First-principles data

Tl2HfCl4IBr (space group Cm) by vdW-DF-C09 => Tl2HfCl4Br2–Tl2HfCl4I2 mixing energy (C2/m endmembers as reference) 4.428 meV atom⁻¹